Calculations on tetragonal HfVO<sub>4</sub> (I-4m2) (lattice parameters set to HfSnO<sub>4</sub> values) with LDA yield a magnetic moment of 0.17 μB per atom.